Computed values

With r2SCAN, we obtain for Sr<sub>2</sub>Au<sub>4</sub>Zn<sub>3</sub>In [P-4m2, no. 115] an ε<sub>2</sub> at 3 eV excluding the intraband (Drude) term of 4.7 and an ε<sub>2</sub> at 5 eV excluding the intraband (Drude) term of 5.3.
Calculations on YMgPt<sub>2</sub>P<sub>2</sub> [P6<sub>3</sub>/mmc, no. 194] with r2SCAN yield an ε<sub>2</sub> at 3 eV excluding the intraband (Drude) term of 6.8 and an ε<sub>2</sub> at 5 eV excluding the intraband (Drude) term of 6.6.
With r2SCAN, we obtain for Nd1 Ni9 Si2 [I4_1/amd, #141] an ε<sub>2</sub> at 0.5 eV excluding the intraband (Drude) term of 88, an ε<sub>2</sub> at 0.75 eV excluding the intraband (Drude) term of 72, an ε<sub>2</sub> at 1 eV excluding the intraband (Drude) term of 58, an ε<sub>2</sub> at 1.25 eV excluding the intraband (Drude) term of 46, an ε<sub>2</sub> at 1.5 eV excluding the intraband (Drude) term of 38 and an ε<sub>2</sub> at 2 eV excluding the intraband (Drude) term of 24.
Calculations on ZrRhIrAl [F-43m, no. 216] with r2SCAN yield an ε<sub>2</sub> at 3 eV excluding the intraband (Drude) term of 12 and an ε<sub>2</sub> at 5 eV excluding the intraband (Drude) term of 15.
Calculations on BaMgAgAl<sub>2</sub> [Imm2, no. 44] with r2SCAN yield an ε<sub>2</sub> at 0.5 eV excluding the intraband (Drude) term of 29, an ε<sub>2</sub> at 0.75 eV excluding the intraband (Drude) term of 32, an ε<sub>2</sub> at 1 eV excluding the intraband (Drude) term of 29, an ε<sub>2</sub> at 1.25 eV excluding the intraband (Drude) term of 26, an ε<sub>2</sub> at 1.5 eV excluding the intraband (Drude) term of 20 and an ε<sub>2</sub> at 2 eV excluding the intraband (Drude) term of 23.
Calculations on RhIrZnSn [F-43m, no. 216] with r2SCAN yield an ε<sub>2</sub> at 0.5 eV excluding the intraband (Drude) term of 23, an ε<sub>2</sub> at 0.75 eV excluding the intraband (Drude) term of 25, an ε<sub>2</sub> at 1 eV excluding the intraband (Drude) term of 22, an ε<sub>2</sub> at 1.25 eV excluding the intraband (Drude) term of 20, an ε<sub>2</sub> at 1.5 eV excluding the intraband (Drude) term of 18 and an ε<sub>2</sub> at 2 eV excluding the intraband (Drude) term of 16.
Calculations on Sr3Au4In4 [Immm] with r2SCAN yield an ε<sub>2</sub> at 0.5 eV excluding the intraband (Drude) term of 86, an ε<sub>2</sub> at 0.75 eV excluding the intraband (Drude) term of 52, an ε<sub>2</sub> at 1 eV excluding the intraband (Drude) term of 32, an ε<sub>2</sub> at 1.25 eV excluding the intraband (Drude) term of 26, an ε<sub>2</sub> at 1.5 eV excluding the intraband (Drude) term of 17 and an ε<sub>2</sub> at 2 eV excluding the intraband (Drude) term of 14.
Calculations on MgHfIr<sub>2</sub> [P4/mmm, no. 123] with r2SCAN yield an ε<sub>2</sub> at 3 eV excluding the intraband (Drude) term of 9.4 and an ε<sub>2</sub> at 5 eV excluding the intraband (Drude) term of 13.
Calculations on ScVRu<sub>2</sub> [P4/mmm, no. 123] with r2SCAN yield an ε<sub>2</sub> at 3 eV excluding the intraband (Drude) term of 28 and an ε<sub>2</sub> at 5 eV excluding the intraband (Drude) term of 13.
With r2SCAN, we obtain for SrMg5Pd2 [Immm] an ε<sub>2</sub> at 3 eV excluding the intraband (Drude) term of 3.9 and an ε<sub>2</sub> at 5 eV excluding the intraband (Drude) term of 2.1.
With r2SCAN, we obtain for Ca<sub>2</sub>Co<sub>5</sub>B<sub>4</sub> [Fmmm, no. 69] an ε<sub>2</sub> at 3 eV excluding the intraband (Drude) term of 9.6 and an ε<sub>2</sub> at 5 eV excluding the intraband (Drude) term of 7.0.
With r2SCAN+rVV10, we obtain for BaAgAuSb<sub>2</sub> [I-4m2, no. 119] an ε<sub>2</sub> at 0.5 eV excluding the intraband (Drude) term of 17, an ε<sub>2</sub> at 0.75 eV excluding the intraband (Drude) term of 16, an ε<sub>2</sub> at 1 eV excluding the intraband (Drude) term of 17, an ε<sub>2</sub> at 1.25 eV excluding the intraband (Drude) term of 25, an ε<sub>2</sub> at 1.5 eV excluding the intraband (Drude) term of 22 and an ε<sub>2</sub> at 2 eV excluding the intraband (Drude) term of 16.
Calculations on La2Mg4RhCu [Amm2] with r2SCAN yield an ε<sub>2</sub> at 0.5 eV excluding the intraband (Drude) term of 65, an ε<sub>2</sub> at 0.75 eV excluding the intraband (Drude) term of 46, an ε<sub>2</sub> at 1 eV excluding the intraband (Drude) term of 32, an ε<sub>2</sub> at 1.25 eV excluding the intraband (Drude) term of 28, an ε<sub>2</sub> at 1.5 eV excluding the intraband (Drude) term of 24 and an ε<sub>2</sub> at 2 eV excluding the intraband (Drude) term of 20.
Calculations on Er<sub>5</sub>Sb<sub>3</sub> [Pnma, no. 62] with r2SCAN+rVV10 yield an ε<sub>2</sub> at 3 eV excluding the intraband (Drude) term of 12 and an ε<sub>2</sub> at 5 eV excluding the intraband (Drude) term of 10.
Calculations on HfPt<sub>6</sub>Al [P4/mmm, no. 123] with r2SCAN yield an ε<sub>2</sub> at 3 eV excluding the intraband (Drude) term of 24 and an ε<sub>2</sub> at 5 eV excluding the intraband (Drude) term of 10.
Calculations on Sc<sub>2</sub>Mg [Cmcm, no. 63] with r2SCAN yield an ε<sub>2</sub> at 0.5 eV excluding the intraband (Drude) term of 47, an ε<sub>2</sub> at 0.75 eV excluding the intraband (Drude) term of 35, an ε<sub>2</sub> at 1 eV excluding the intraband (Drude) term of 34, an ε<sub>2</sub> at 1.25 eV excluding the intraband (Drude) term of 28, an ε<sub>2</sub> at 1.5 eV excluding the intraband (Drude) term of 24 and an ε<sub>2</sub> at 2 eV excluding the intraband (Drude) term of 19.
Calculations on YSc<sub>2</sub>Au<sub>4</sub>In [R-3m, no. 166] with r2SCAN yield an ε<sub>2</sub> at 3 eV excluding the intraband (Drude) term of 11 and an ε<sub>2</sub> at 5 eV excluding the intraband (Drude) term of 7.3.
With r2SCAN, we obtain for Ti4RuCu [P4/mmm] an ε<sub>2</sub> at 3 eV excluding the intraband (Drude) term of 17 and an ε<sub>2</sub> at 5 eV excluding the intraband (Drude) term of 9.9.
With r2SCAN, we obtain for CaLaPd<sub>10</sub> [Pmmm, no. 47] an ε<sub>2</sub> at 3 eV excluding the intraband (Drude) term of 12 and an ε<sub>2</sub> at 5 eV excluding the intraband (Drude) term of 6.1.
Calculations on Co<sub>3</sub>Pt [C2/m, no. 12] with r2SCAN yield an ε<sub>2</sub> at 3 eV excluding the intraband (Drude) term of 15 and an ε<sub>2</sub> at 5 eV excluding the intraband (Drude) term of 5.9.
With r2SCAN, we obtain for LaRuAsF [P4/nmm, no. 129] an ε<sub>2</sub> at 0.5 eV excluding the intraband (Drude) term of 0.80, an ε<sub>2</sub> at 0.75 eV excluding the intraband (Drude) term of 5.5, an ε<sub>2</sub> at 1 eV excluding the intraband (Drude) term of 6.2, an ε<sub>2</sub> at 1.25 eV excluding the intraband (Drude) term of 7.2, an ε<sub>2</sub> at 1.5 eV excluding the intraband (Drude) term of 11 and an ε<sub>2</sub> at 2 eV excluding the intraband (Drude) term of 18.
With r2SCAN, we obtain for PrCuSn [P6<sub>3</sub>/mmc, no. 194] an ε<sub>2</sub> at 0.5 eV excluding the intraband (Drude) term of 9.8, an ε<sub>2</sub> at 0.75 eV excluding the intraband (Drude) term of 17, an ε<sub>2</sub> at 1 eV excluding the intraband (Drude) term of 51, an ε<sub>2</sub> at 1.25 eV excluding the intraband (Drude) term of 28, an ε<sub>2</sub> at 1.5 eV excluding the intraband (Drude) term of 26 and an ε<sub>2</sub> at 2 eV excluding the intraband (Drude) term of 11.
With r2SCAN, we obtain for HfZrNb<sub>2</sub> [Cmm2, no. 35] an ε<sub>2</sub> at 3 eV excluding the intraband (Drude) term of 15 and an ε<sub>2</sub> at 5 eV excluding the intraband (Drude) term of 13.
Calculations on Sr<sub>2</sub>Rh<sub>9</sub>B<sub>6</sub> [P6/mmm, no. 191] with r2SCAN yield an ε<sub>2</sub> at 0.5 eV excluding the intraband (Drude) term of 9.1, an ε<sub>2</sub> at 0.75 eV excluding the intraband (Drude) term of 14, an ε<sub>2</sub> at 1 eV excluding the intraband (Drude) term of 18, an ε<sub>2</sub> at 1.25 eV excluding the intraband (Drude) term of 26, an ε<sub>2</sub> at 1.5 eV excluding the intraband (Drude) term of 25 and an ε<sub>2</sub> at 2 eV excluding the intraband (Drude) term of 16.
With r2SCAN, we obtain for Mg<sub>7</sub>Ga<sub>4</sub> [P-6m2, no. 187] an ε<sub>2</sub> at 0.5 eV excluding the intraband (Drude) term of 58, an ε<sub>2</sub> at 0.75 eV excluding the intraband (Drude) term of 41, an ε<sub>2</sub> at 1 eV excluding the intraband (Drude) term of 26, an ε<sub>2</sub> at 1.25 eV excluding the intraband (Drude) term of 24, an ε<sub>2</sub> at 1.5 eV excluding the intraband (Drude) term of 26 and an ε<sub>2</sub> at 2 eV excluding the intraband (Drude) term of 49.
With r2SCAN, we obtain for CaScMg<sub>2</sub>Au<sub>4</sub> [R-3m, no. 166] an ε<sub>2</sub> at 3 eV excluding the intraband (Drude) term of 6.7 and an ε<sub>2</sub> at 5 eV excluding the intraband (Drude) term of 5.3.
Calculations on Sr2Ag4InGe3 [P-4m2] with r2SCAN yield an ε<sub>2</sub> at 3 eV excluding the intraband (Drude) term of 9.1 and an ε<sub>2</sub> at 5 eV excluding the intraband (Drude) term of 5.3.
With r2SCAN, we obtain for Ag<sub>6</sub>SnBi [P-6m2, no. 187] an ε<sub>2</sub> at 0.5 eV excluding the intraband (Drude) term of 74, an ε<sub>2</sub> at 0.75 eV excluding the intraband (Drude) term of 60, an ε<sub>2</sub> at 1 eV excluding the intraband (Drude) term of 57, an ε<sub>2</sub> at 1.25 eV excluding the intraband (Drude) term of 50, an ε<sub>2</sub> at 1.5 eV excluding the intraband (Drude) term of 28 and an ε<sub>2</sub> at 2 eV excluding the intraband (Drude) term of 16.
Calculations on Lu<sub>4</sub>AsS<sub>3</sub> [I4/mmm, no. 139] with r2SCAN yield an ε<sub>2</sub> at 0.5 eV excluding the intraband (Drude) term of 17, an ε<sub>2</sub> at 0.75 eV excluding the intraband (Drude) term of 4.2, an ε<sub>2</sub> at 1 eV excluding the intraband (Drude) term of 1.9, an ε<sub>2</sub> at 1.25 eV excluding the intraband (Drude) term of 1.2, an ε<sub>2</sub> at 1.5 eV excluding the intraband (Drude) term of 1.2 and an ε<sub>2</sub> at 2 eV excluding the intraband (Drude) term of 1.2.
Calculations on HfTa2B4 [Immm] with r2SCAN yield an ε<sub>2</sub> at 3 eV excluding the intraband (Drude) term of 14 and an ε<sub>2</sub> at 5 eV excluding the intraband (Drude) term of 10.
With r2SCAN, we obtain for Sr2LaZn6 [P6/mmm] an ε<sub>2</sub> at 0.5 eV excluding the intraband (Drude) term of 69, an ε<sub>2</sub> at 0.75 eV excluding the intraband (Drude) term of 43, an ε<sub>2</sub> at 1 eV excluding the intraband (Drude) term of 33, an ε<sub>2</sub> at 1.25 eV excluding the intraband (Drude) term of 24, an ε<sub>2</sub> at 1.5 eV excluding the intraband (Drude) term of 14 and an ε<sub>2</sub> at 2 eV excluding the intraband (Drude) term of 7.6.
Calculations on La3AgN3 [P4/mmm] with r2SCAN yield an ε<sub>2</sub> at 3 eV excluding the intraband (Drude) term of 6.3 and an ε<sub>2</sub> at 5 eV excluding the intraband (Drude) term of 6.2.